Calculated properties

At the Boltzmann transport with scattering in proportion to the density of states (r²SCAN's bands fitted to HSE06's, with spin-orbit coupling) level, Pb2Bi2O2S3 [C2/m] (temperature: 900, bands: hse06, doping: 19) shows a Seebeck coefficient with 10¹⁹ electrons per cm³ at 900 K, with scattering in proportion to the density of states of -322 μV/K and a Seebeck coefficient with 10¹⁹ holes per cm³ at 900 K, with scattering in proportion to the density of states of 423 μV/K. At the Boltzmann transport with scattering in proportion to the density of states (r²SCAN's bands fitted to HSE06's, with spin-orbit coupling) level, ZnAg2SiSe3S [Cm, No. 8] (temperature: 900, bands: hse06, doping: 19) shows a Seebeck coefficient with 10¹⁹ electrons per cm³ at 900 K, with scattering in proportion to the density of states of -168 μV/K and a Seebeck coefficient with 10¹⁹ holes per cm³ at 900 K, with scattering in proportion to the density of states of 455 μV/K. According to Boltzmann transport with scattering in proportion to the density of states (r²SCAN's bands fitted to HSE06's, with spin-orbit coupling), In7AlAs8 [F-43m] (temperature: 900, bands: hse06, doping: 19) has a Seebeck coefficient with 10¹⁹ electrons per cm³ at 900 K, with scattering in proportion to the density of states of -43 μV/K and a Seebeck coefficient with 10¹⁹ holes per cm³ at 900 K, with scattering in proportion to the density of states of 134 μV/K. According to Boltzmann transport with scattering in proportion to the density of states (r²SCAN's bands fitted to HSE06's, with spin-orbit coupling), Ga2SiTe [I-42d] (temperature: 900, bands: hse06, doping: 19) has a Seebeck coefficient with 10¹⁹ electrons per cm³ at 900 K, with scattering in proportion to the density of states of -415 μV/K and a Seebeck coefficient with 10¹⁹ holes per cm³ at 900 K, with scattering in proportion to the density of states of 289 μV/K.